We ran r²SCAN+rVV10 on RuTiAs in P6̄2m and found that its volumetric mass density is 8.38 g/cc, its energy relative to competing phases is 16 meV atom⁻¹, its E_coh per atom is 5.68 eV per atom and its N(EF) is 0.94 per eV per atom. We ran DFT-r2SCAN on NiZr₂P in P2₁/m and found that its volumetric mass density is 6.37 g/cc, its energy relative to competing phases is 165 meV atom⁻¹, its E_coh per atom is 5.77 eV per atom and its N(EF) is 0.55 per eV per atom. We ran DFT-r2SCAN on BeNi₃Si₄ in R3m and found that its volumetric mass density is 5.19 g/cc, its energy relative to competing phases is 31 meV atom⁻¹, its E_coh per atom is 4.95 eV per atom and its N(EF) is 0.16 per eV per atom. When Cu₃K₃Sb₂ in R3̄m is calculated with DFT-r2SCAN, the volumetric mass density is 4.07 g/cc, the energy relative to competing phases is 67 meV atom⁻¹ and the E_coh per atom is 2.71 eV per atom. We ran r²SCAN+U on Tc₂MnMgO₆ in R3 and found that its volumetric mass density is 5.60 g/cc and its energy relative to competing phases is 10 meV atom⁻¹. We ran DFT-r2SCAN on RbSiF₅ in R32 and found that its volumetric mass density is 2.97 g/cc, its energy relative to competing phases is 48 meV atom⁻¹ and its E_coh per atom is 4.76 eV per atom. When Rb2PdI5 in P4/mmm is calculated with DFT-r2SCAN, the volumetric mass density is 4.33 g/cc, the energy relative to competing phases is 14 meV atom⁻¹ and the E_coh per atom is 2.46 eV per atom. In experiments on Si3O7H2 (silhydrite), the density is 2.116 g/cm³ (calculated from X-ray cell). When Si₃O₇H₂ in C2 is calculated with DFT-r2SCAN, the volumetric mass density is 2.29 g/cc, the energy relative to competing phases is 22 meV atom⁻¹ and the E_coh per atom is 5.72 eV per atom. We ran DFT-r2SCAN on NaMn2SbPo in I41md and found that its volumetric mass density is 5.38 g/cc, its energy relative to competing phases is 20 meV atom⁻¹ and its E_coh per atom is 2.90 eV per atom. We ran DFT-r2SCAN on CuCaN in P4₂/mmc and found that its volumetric mass density is 4.31 g/cc and its energy relative to competing phases is -65 meV atom⁻¹. When NaAgTa2O6 in R-3 is calculated with DFT-r2SCAN, the volumetric mass density is 7.40 g/cc, the energy relative to competing phases is 27 meV atom⁻¹ and the E_coh per atom is 6.23 eV per atom. When CrNa₂H₂F₈ in C2/m is calculated with r²SCAN+U, the volumetric mass density is 2.97 g/cc and the energy relative to competing phases is -22 meV atom⁻¹. When Mo₂LuKO₈ in P3̄m1 is calculated with DFT-r2SCAN, the volumetric mass density is 4.04 g/cc, the energy relative to competing phases is 21 meV atom⁻¹ and the E_coh per atom is 5.86 eV per atom. In experiments on MnF3 (triclinic, distorted rhombohedral, P-1), the density is 3.66 g/cm³ (powder, X-ray diffraction). When MnF₃ in Imma is calculated with r²SCAN+U, the volumetric mass density is 3.37 g/cc, the energy relative to competing phases is 22 meV atom⁻¹ and the N(EF) is 0.14 per eV per atom. When V₄Ta₄Ba₁₁O₃₁ in R3̄m is calculated with DFT-r2SCAN, the volumetric mass density is 6.41 g/cc, the energy relative to competing phases is 1 meV atom⁻¹ and the E_coh per atom is 6.42 eV per atom. We ran DFT-PBE on CrTmO₄ in I4₁/amd and found that its volumetric mass density is 6.07 g/cc, its energy relative to competing phases is -39 meV atom⁻¹ and its N(EF) is 0.69 per eV per atom.